crystal  space group  method  CBM effective mass [m0]
ordered Na0.5Li0.5Se  #156  r2SCAN  0.32